Crystal; Space group; Case; Method; Remark; Weakest principal component of the scandium-45 hyperfine interaction [MHz]; ⁴⁵Sc A-tensor principal component of intermediate magnitude [MHz]; Principal ⁴⁵Sc hyperfine coupling constant (largest in magnitude) [MHz]; Core contribution to the ⁴⁵Sc Fermi contact term [MHz]
4H-SiC; P63mc; F(C)–Sc(Si) complex, 4H polytype, charge +1, spin 1/2, on the hexagonal site of C and the quasi-cubic site of Si, about Cs symmetry, nucleus: Sc with 4 C at 2.08 to 2.94 Å and 1 F at 2.12 Å, part of the defect, 3.0 Å from the atom with the most spin; hybrid DFT (HSE06); transition-metal guests' couplings missed their lab check; 48.9; 53.8; 86.1; -7.79
wurtzite AlN; -; Li(Al)–Sc(Al) complex, charge 0, spin 1, about Cs symmetry, nucleus: Sc with 5 N at 2.02 to 2.88 Å, part of the defect, 4.42 Å from the atom with the most spin; hybrid DFT (HSE06); transition-metal guests' couplings missed their lab check; -0.44; -0.44; 5.16; -0.50